First-principles data

* 4H-SiC (P63mc), Ga on Si's site next to Sc on Si's site, 4H polytype, charge -1, spin 1/2, on the hexagonal site of Si and the quasi-cubic site of Si, about Cs symmetry, nucleus: C with 2 Si at 1.82 to 1.83 Å, 1 Ga at 2.00 Å and 1 Sc at 2.12 Å, with the most spin: r²SCAN on HSE06 geometries (remark: in a test radical the isotropic part was over 25% off the all-electron value) carbon-13 contact hyperfine coupling 89.6 MHz, ¹³C anisotropic hyperfine parameter b (A∥ = a + 2b) 52.0 MHz